Within DFT-HSE06, Al on La's site next to Ge on La's site in hexagonal La2O3 (space group P-3m1) (charge 0, spin 1/2, about C1 symmetry, nucleus: La with 7 O at 2.38 to 2.80 Å, 5.42 Å from the atom with the most spin) (remark: this charge is never the stable one; the isotropic part lacks core polarization) is found to have a principal ¹³⁹La hyperfine coupling of smallest magnitude of 14.7 MHz, a lanthanum-139 principal hyperfine constant A$_{2}$ (second largest in magnitude) of 14.9 MHz and a largest-magnitude principal value of the HFC tensor A(¹³⁹La) of 21.9 MHz.